Compound	Symmetry	System	Functional	Remark	Result
gaseous MoCp(NO)	-	name: (cyclopentadienyl)(nitrosyl)molybdenum	ωB97M-V without VV10//ωB97X-D3(BJ)	not checked against measurements; a ground state's spin is unsure; spin-contaminated	average static electronic dipole polarizability 16.9 Å3
adsorbed N$_2$H$_4$ on β-Si$_3$N$_4$(0001) with surface densities of 6.0 nm⁻² NH$_2$ and 6.0 nm⁻² NH	-	undissociated, 0.67 molecules/nm²	r2SCAN+rVV10	-	adsorption-induced deformation energy of the surface 0.06 eV; E(adsorbate in adsorbed geometry) − E(relaxed free adsorbate) 0.01 eV; adsorbate-surface interaction energy relative to the deformed fragments -0.51 eV; ΔE$_c$,nl on adsorption (nonlocal dispersion term) -0.16 eV; ΔZPVE upon adsorption 0.05 eV; highest-frequency harmonic mode of the adsorbate 3528 cm⁻¹
heavily strontium-doped ZnO (P63mc, 2.78% of the zinc replaced, 1.2×10²¹ dopant atoms/cm³)	-	periodically repeated neutral dopants, lattice constants fixed at the undoped r2SCAN values, no SOC	HSE06 on r2SCAN geometries	not checked against measurements	root-mean-square matrix element for electron scattering by dopants, multiplied by the cell volume, at wavevector transfer 0.60 Å⁻¹ and 1.05 eV from the band edge 59 eV Å³
monoclinic (P21/c) HfO2 with Lu on 12.5% of the cation sites and compensating vacancies on 3.12% of the O sites	-	stress-free, one quasi-random Hf28Lu4O62 cell	r2SCAN+rVV10	not checked against measurements	relative energy (polar Pca2_1 phase = 0) -26.0 meV per formula unit
one silver atom incorporated in delta-phase Ni$_2$Si at the silicon lattice site 3.5 Å below the (100) surface terminated by nickel	-	axes chosen so that b < a < c	rev-vdW-DF2	-	height h of Ag above the top atoms of the bare surface -3.64 angstrom; off-site displacement of Ag 0.12 angstrom; distance from the silver atom to its nearest nickel neighbor 2.44 angstrom; distance from the silver atom to its nearest silicon neighbor 2.94 angstrom; Bader charge of the silver atom -0.18 e; largest atomic displacement in the host lattice 0.20 angstrom
one Ar atom on free-standing pristine monolayer 1H-WS2	-	-	r2SCAN+rVV10	-	ZPE correction to the energy of the transition state for passing through, relative to the free gas 0.060 eV
H interstitial in amorphous InGaZnO$_4$	-	E$_F$ = E$_{CBM}$, μ = ½E(H$_2$)	r²SCAN	a learned potential made the glass; the activation energy is too high, to judge by measurements	standard deviation over samples of the lowest formation energy plus long-range migration barrier, charge +1 0.09 eV
isolated slab with 6 metal-atom layers built from bulk antipolar Pbca Hf$_{0.5}$Zr$_{0.5}$O$_2$ in the (001) orientation	-	10.0 x 5.2 x 5.1 Å reference cell for hkl, interleaved Hf and Zr planes, top and bottom surfaces each with 2 H$_2$O adsorbed per 53 Å² cell	LDA on r2SCAN+rVV10 geometries	not checked against measurements	relative energy (references: bulk monoclinic P21/c and free H$_2$O, 0 K) 157.6 meV per cation; E$_{rel}$ of the parent crystal (reference: bulk monoclinic P21/c) 27.2 meV per cation
reaction cyclo[CH(Si)CHCHCHCH]* → (Cp)* + Si* on Si-terminated C49-TiSi2(021) (axes a < c < b)	-	-	RPBE//rev-vdW-DF2	not checked against measurements	ΔE of reaction with adsorbates at infinite separation 0.39 eV
hydroxylated monoclinic ZrO$_2$ ($\bar{1}$11) facet with 4.5 μ-OH groups per nm²	-	Si atom (in C3H9Si; bonded to 3 C, and to O of the surface) of the adsorbed product of the step O-H* + SiMe3(NMe2) → O-SiMe3* + HNMe2, θ = 0.75 nm⁻²	r2SCAN on r2SCAN+rVV10 geometries	the product may have lower forms	ground-state q$_{Bader}$(Si) 2.90 e; Bader charge on Si in the core-hole state, including the charge of the hole 2.25 e; adsorbate's uptake of Bader electrons in response to core ionisation (overstates the charge transfer) 0.24
α-cristobalite SiO$_2$(101) slab bearing 4.9 single silanols (≡Si-OH) per square nanometer of surface	-	band of the bend of OH bonded to Si (the 3rd highest in wavenumber of 3 such; 3 modes per cell) at the reacting site after the step O-H* + Hf(OMe)4 → O-Hf(OMe)3* + MeOH, 1.6 nm² per periodic cell	r2SCAN+rVV10	not checked against measurements; the product may have lower forms	out-of-plane IR intensity per cell 120 km/mol
monoclinic HfO$_2$ (P21/c) alloyed with Sc and Nb at 6.25% and 6.25% of the metal sites, respectively	-	fully relaxed, single Hf$_{28}$Sc$_2$Nb$_2$O$_{64}$ SQS	r2SCAN+rVV10	not checked against measurements	mean electronic dielectric constant 4.70
anatase TiO$_2$:Y,Cl (1 Y replacing Ti, 1 Cl replacing O, 8-formula-unit cell)	-	relaxed to zero stress, lowest-energy configuration sampled	PBEsol	the same calculation in r2SCAN+rVV10 missed its lab check; these methods wrongly put other TiO2 phases below rutile	relative phase energy E − E(rutile) 65.9 meV per formula unit
CH$_3$CHCH$_2$ adsorbate on Ru(0001)	-	-	r2SCAN+rVV10//rev-vdW-DF2	the same calculation in rev-vdW-DF2 missed its lab check	chemisorption or physisorption energy (negative if bound) -1.74 eV; formation energy (reference species: CH$_4$(g), H$_2$(g)) 1.43 eV
acid hydrolysis of the Si–N bond in the silicon nitride cluster model Si(OH)$_3$-NH$_2$ by H$_3$O⁺ in aqueous solution	-	1 further explicit water, etchant at 1 mol/L, associative path	ωB97M-V/C-PCM//B3LYP-D4	this method missed its lab check; the change with temperature is unreliable; with so few waters the separated reactants lie too high, so the etchant seems too reactive; ωB97M-V's Si-N barriers are far below those from measured etch rates	log10(k$_{Eyring}$/s⁻¹) per bond at 80 °C with 1 mol/L etchant 6.3; log10(k$_{Eyring}$/s⁻¹) per bond at 160 °C with 1 mol/L etchant 7.6
germanium (space group Fd-3m) substitutionally doped with antimony to 6.8×10²⁰ atoms/cm³ (1.56 atomic percent)	-	periodically repeated neutral dopants, lattice constants fixed at the undoped r2SCAN values, no SOC, L-point conduction band edge	HSE06 on r2SCAN geometries	not checked against measurements	VBM energy of the doped crystal relative to the pristine VBM, after alignment at the host cores -0.056 eV; Bloch character retained by the valence band edge 100 %; percentage contribution of antimony to the valence band maximum (VBM) 2.3 %; ΔE$_{CBM}$ (doped minus undoped, host cores aligned) -0.077 eV; unfolded spectral weight of the conduction band minimum 99 %; projection of the CBM state onto Sb 1.8 %
tetragonal CuAl$_2$	I4/mcm, tetragonal	isolated 1.84 nm thick (110) slab, 17-layer slab, Al-terminated on both sides, outermost Al–Al interlayer spacing 1.35 Å before relaxation, ordered O adlayer on the top surface at 4.9 atoms/nm², transport along [001] at 300 K, projected onto atomic spheres	r²SCAN	-	fraction of the ballistic conductance carried by layer 12 from the top (Al) 2.8 %; fraction of the ballistic conductance carried by layer 13 from the top (Al) 5.6 %; fraction of the ballistic conductance carried by layer 14 from the top (Al) 2.4 %; fraction of the ballistic conductance carried by layer 15 from the top (Cu) 13.3 %; fraction of the ballistic conductance carried by layer 16 from the top (Al) 2.3 %; fraction of the ballistic conductance carried by layer 17 from the top (Al) 5.8 %
Si-F hydrolysis of SiH(SiH$_3$)$_2$-F by H2O (halogen-etched Si cluster model, aqueous)	-	associative mechanism, in pure water, 3 extra water molecules treated explicitly	ωB97M-V/C-PCM//B3LYP-D4	this method missed its lab check	Gibbs energy of activation at 25 °C taken as the largest increase from the reactants or any preceding minimum 78.9 kJ/mol; log10 of the Eyring rate constant per bond (s⁻¹) in pure water at 25 °C -1.0
amorphous HfO$_2$ with 6.7×10¹⁴ OH/cm²	-	reaction O-H* + Hf(NMe2)4 → O-Hf(NMe2)3* + HNMe2 (Hf(NMe2)4 = tetrakis(dimethylamido)hafnium) at a full inhibitor layer of (dimethylamino)trimethylsilane (bound by SiMe3(NMe2) + H* → SiC3H9* + C2H7N; 2.5 per nm²), less one molecule per cell,, in-plane cell area 1.19 nm²	ωB97M-V//r2SCAN+rVV10	not checked against measurements; from a constrained structure, not a true saddle; one patch of a glass that a learned potential made	transition-state energy relative to the separated reactants -1.36 eV; change in transition-state energy on inhibition, inhibited minus uninhibited, most favourable site on each surface 0.77 eV
two-atom system of uncharged Si and Y in free space	-	lowest state identified, spin-unrestricted SCF	scalar-relativistic r2SCAN	-	2M_S at R = 0.5 Å 3; 2M_S at R = 0.6 Å 1; 2M_S at R = 0.7 Å 1; 2M_S at R = 0.8 Å 3; 2M_S at R = 0.9 Å 3; 2M_S at R = 1 Å 1
monoclinic ZrO$_2$ (P21/c) alloyed with Mg and Nb at 3.12% and 6.25% of the metal sites, respectively	-	fully relaxed, single Zr$_{29}$Nb$_2$MgO$_{64}$ SQS	r2SCAN+rVV10	-	ECN(O) 3.4; mean bond length around O 2.133 angstrom
gaseous SeH(iPr)⁺	-	doublet, cation of: hydrido(isopropyl)selenium	ωB97X-D3(BJ)	-	q$_{Hirshfeld}$(Se) 0.57 e; Hirshfeld partial charge on the terminal hydrogen bound to the central selenium 0.12 e; sum of Hirshfeld atomic charges over the isopropyl group 0.31 e; Hirshfeld atomic spin population of selenium 0.89; Hirshfeld spin population of the monatomic H ligand on the central Se 0.02; Hirshfeld spin population on the isopropyl ligand 0.10
Zn substituting for one Pt atom at a depth of 4.0 Å in Si-terminated PtSi(011)	-	axes chosen so that b < a < c	RPBE on rescaled rev-vdW-DF2 geometries	the same calculation in rev-vdW-DF2 missed its lab check on pure metals	energy to replace one platinum atom with zinc using the elemental solids as reservoirs 2.09 eV
O vacancy with added N near the amorphous Al$_2$O$_3$/amorphous InGaZnO$_4$ interface	-	at a depth of 0.2 Å in amorphous InGaZnO$_4$ from interface 1	r²SCAN	one site in one model; shallow levels aren't counted; includes a wider rearrangement of the stack	equilibrium charge state for E$_F$ = E$_{VBM}$ of a-InGaZnO$_4$ 4 e; charge state of lowest formation energy at the conduction band minimum of amorphous InGaZnO$_4$ -1 e